Simulation summary

We ran r²SCAN on a Ga atom (bonded to 4 O; 3.98 Å from the defect) at interstitial H (charge -1; as a hydroxyl; nearest metals Zn at 2.4 Å, Zn at 2.5 Å, Zn at 2.6 Å, In at 3.1 Å and Ga at 3.3 Å) in low-density amorphous InGaZnO₄ (5.24 g/cm³) (remark: not checked against measurements; a learned potential made the glass; metals trap two of the electrons, and in HSE06 such forms are almost never as stable as charge +1; includes a lasting rearrangement of the glass; without the cell's charged background, about 0.2 eV higher per unit of positive charge; with the core hole its sign may differ) and found that its initial-state Ga 1s binding-energy shift (relative to its element's mean in the defect-free film) is -0.28 eV and its initial-state Ga 1s binding-energy shift (relative to the same atom without the defect) is -0.29 eV.